DFT results

KPbIO6 (space group P312) | r²SCAN | magnetization M: 0.00 μB/atom
Be6B2Se9 (space group P31m) | r²SCAN | magnetization M: 0.00 μB/atom
Pb4SbF11 (space group I4) | r²SCAN | magnetization M: 0.00 μB/atom
Ca5Se4I2 (space group P-3m1) | r2SCAN+rVV10 | magnetization M: 0.00 μB/atom
Rb2WBr6 (space group I4/mmm) | r²SCAN | magnetization M: 0.00 μB/atom
Ni4AlSi (space group P21/m) | r²SCAN | magnetization M: 0.00 μB/atom
K6F7 (space group P-1) | r2SCAN+rVV10 | magnetization M: 0.00 μB/atom
bismuth sulfobromide (BiSBr) (space group Pnma) | r²SCAN | magnetization M: 0.00 μB/atom
Mg3ScN3 (space group R-3) | r²SCAN | magnetization M: 0.00 μB/atom
rhombohedral perovskite cesium germanium chloride | rev-vdW-DF2 | magnetization M: 0.00 μB/atom
β-silver iodide | r2SCAN+D4 | magnetization M: 0.00 μB/atom
Mn2Rh2Ir (space group I4/mmm) | GGA-PBE | magnetization M: 0.00 μB/atom
CdHfF6 (space group Fm-3m) | r²SCAN | magnetization M: 0.00 μB/atom
fluorite protactinium dioxide | GGA-PBE | magnetization M: 0.00 μB/atom
VMnSi4 (space group P4/mmm) | r²SCAN | magnetization M: 0.00 μB/atom
(SF2)(N3S3F3) (space group P1) | r2SCAN+D4 | magnetization M: 0.00 μB/atom
Mn2Rh3As (space group Immm) | r²SCAN | magnetization M: 0.00 μB/atom
HfCo5 (space group P6/mmm) | GGA-PBE | magnetization M: 1.09 μB/atom
barium sulfite (BaSO3) (space group P21/m) | r2SCAN+rVV10 | magnetization M: 0.00 μB/atom
La2CuTiO6 (space group P21/c) | r2SCAN+U | magnetization M: 0.00 μB/atom
Li2CrMoF8 (space group Cmmm) | GGA-PBE | magnetization M: 0.00 μB/atom
HfO(OH)Cl (space group P3m1) | r²SCAN | magnetization M: 0.00 μB/atom
Li2UPt2 (space group I4/mmm) | r²SCAN | magnetization M: 0.00 μB/atom
Hf5Sn2Te2S10 (space group C2/m) | r2SCAN+rVV10 | magnetization M: 0.00 μB/atom